Computed values

hybrid DFT (HSE06) run on RuScSi (space group Pnma), r²SCAN geometry, b < a < c setting finished: resistivity–mean free path product for transport along a, constant-λ approximation = 25.5 ×10⁻¹⁶ Ω m², product of bulk resistivity and electron mean free path for current along b, with constant mean free path = 10.1 ×10⁻¹⁶ Ω m², ρ₀λ product along c (constant mean free path approximation) = 13.1 ×10⁻¹⁶ Ω m², ρ×λ figure of merit (constant mean free path, from the isotropic average of the conductivity tensor) = 14.0 ×10⁻¹⁶ Ω m²
DFT (r2SCAN) run on diamond cubic silicon (space group Fd-3m), migration of the Pt interstitial, path: the lowest for long-range travel, charge 0 (remark: an unconfirmed saddle; this method missed its lab check) finished: minimum eigenvalue of ΔPij = Pij(saddle) − ⟨Pij(ground state)⟩, averaged over orientations, P being the elastic dipole tensor (positive for expansion) = -5.4 eV, intermediate principal component of the activation elastic dipole, saddle point minus orientation-averaged ground state (positive if it expands the crystal) = -2.8 eV, max. principal value of the migration dipole tensor, transition state minus orientational average of the ground state (> 0 for expansion) = -2.0 eV
RPBE + transition-state theory with r2SCAN vibrations run on lutetium monosilicide (space group Cmcm), Si on Lu's site paired with one Lu vacancy (remark: the same calculation in r2SCAN missed its lab check on diffusion in compounds; its lowest form is 2 × Lu vacancy plus Si interstitial; a lower path may exist) finished: log10 Dd ∥ c (defect diffusivity in cm²/s, T = 300 °C) = -15.8
transition-state theory on r2SCAN+rVV10 run on clean copper (111) surface, (cyclopentadienyl)tris(dimethylamido)hafnium adsorbed on a full inhibitor layer of benzenethiol (bound by PhSH → C6H5S* + ½ H2; 5.4 per nm²), less one molecule per cell,, A = 1.48 nm², P = 10 Pa (remark: not checked against measurements; with estimated vibrations) finished: lg θeq for molecular adsorption at 250 °C, with no reactions considered = -9.5
PBE0-D3(BJ)//ωB97X-D3(BJ) run on gaseous V(OMe)4, name: tetramethoxovanadium (remark: not checked against measurements) finished: vertical ionization energy = 7.53 eV, AIE = 6.86 eV, vertical electron affinity = 0.28 eV, adiabatic electron affinity = 1.19 eV, VDE (anion) = 1.89 eV
RPBE + transition-state theory with a kT/h prefactor run on Si dangling bond back-bonded to three Si atoms near the interface of a Si(001)/SiO2/HfO2 stack, 0.6 Å into the Si from interface 4, the lower (001) face of Si against SiO2, total charge 0, reaction: Si-H → H in one of that atom's back bonds (remark: one path at one site in one model; the same calculation in HSE06 missed its lab check) finished: log₁₀ of the forward reaction rate (s⁻¹) including zero-point energy at 125 °C = -3.3, log₁₀ of the forward reaction rate (s⁻¹) including zero-point energy at 400 °C = 3.5, decadic logarithm of the ZPVE-corrected rate constant of the reverse reaction in s⁻¹ at 125 °C = 10.8, decadic logarithm of the ZPVE-corrected rate constant of the reverse reaction in s⁻¹ at 400 °C = 11.9
DFT (r2SCAN) run on indium zinc oxide (amorphous, 1 In per 3 Zn), In atom (bonded to 5 O; to 6 O without the defect; 2.82 Å from the defect) at an O vacancy (charge 0; the missing O was bonded to 2 In and 2 Zn; nearest metals Zn at 1.6 Å, Zn at 1.8 Å, In at 1.9 Å, In at 2.8 Å and Zn at 2.9 Å) (remark: not checked against measurements; a learned potential made the glass; with the core hole its sign may differ) finished: initial-state indium 1s core-electron binding energy minus its mean value in the film without defects = 0.08 eV, change in the atom's initial-state In 1s binding energy on introducing the defect = 0.09 eV
B2GP-PLYP-D3(BJ)//ωB97X-D3(BJ) run on gaseous AsClBr⁻, singlet, anion of: bromochloroarsenic (remark: a ground state's spin is unsure) finished: electronic energy of the triplet state with respect to the singlet state = 0.02 eV
ωB97M-V/SMD//B3LYP-D4 run on oxidative attack of Cl2 on the Ga–P bond of the Ga(OH)2(H2O)–PH2 cluster model of GaP in water, 3 more waters included explicitly, 1 mol dm⁻³ etchant, oxidation proceeds stepwise (remark: this method missed its lab check; no saddle was found, so a constrained structure stands in for it; includes the metal's uptake of water; the metal may hold too few waters) finished: Gibbs energy of the first transition state relative to the separated reactants (P-Cl forms and Cl-Cl breaks, 25 °C) = 6.4 kJ/mol, G_rel(TS2) at 25 °C (P–Cl bond making, isolated reactants = 0) = -198.0 kJ mol⁻¹
ωB97M-V//ωB97X-D3(BJ) run on gas-phase bond cleavage in CoBr(CO)⁻ yielding Co(CO) + Br⁻ (remark: not checked against measurements; unsure, as CCSD(T) disagrees; spin-contaminated) finished: ΔE of dissociation at 0 K = 2.53 eV
r2SCAN+rVV10 run on substrate-free Hf0.5Zr0.5O2 film 6 cation layers thick, cut parallel to the (010) plane of the monoclinic P21/c crystal, ordering: alternating Hf/Zr planes, biaxial strain: +3%, adsorbates: none (remark: not checked against measurements) finished: bulk in-plane stress parallel to the 5.26 Å cell axis at the film's strain (negative if compressive) = 8.95 GPa, in-plane normal stress of the equally strained bulk transverse to the 5.26 Å lattice vector (positive in tension) = 7.10 GPa, magnitude of the in-plane shear stress along the 5.26 Å cell edge in the bulk crystal at the same strain = 1.17 GPa, diagonal component of the surface stress tensor along the 5.26 Å cell edge (tension positive) = 3.80 N/m, diagonal component of the surface stress tensor perpendicular to the 5.26 Å lattice vector (tension taken as positive) = 8.03 N/m, absolute off-diagonal component of the surface stress tensor, with one axis along the 5.26 Å cell edge = 0.44 N/m
DFT (r2SCAN) run on Sc-doped polar orthorhombic ZrO2 (Pca2₁) with Sc on 6.25% of cation sites and charge-compensating vacancies on 1.56% of O sites, film orientation (001), biaxial strain +1%, alloy model: one Zr30Sc2O63 SQS, domain state: single, tensor axes: 1 = long axis, 3 = P direction from the fluorite reference (remark: not checked against measurements) finished: out-of-plane d33,f of a substrate-clamped film = -4.40 pm/V